* amorphous HfO2 with 6.7 OH per nm², reaction toluidine → toluidine* (which only swaps a proton with the surface; toluidine = p-toluidine), 1.19 nm² cell: r2SCAN+rVV10 (remark: one patch of a glass that a learned potential made) atoms-in-molecules (AIM) charge of the reacting Hf atom at the transition state 2.73 e, atoms-in-molecules (AIM) charge of the reacting O atom at the transition state -1.23 e, atoms-in-molecules (AIM) charge of the reacting N atom at the transition state -1.28 e, atoms-in-molecules (AIM) charge of the reacting H atom at the transition state 0.65 e